Al1 Co1 Nb1 Ni1 in F-43m, no. 216, -1.5% biaxial strain in the (001) plane, other dimensions held by revTPSS -> calculated band gap 0.0 eV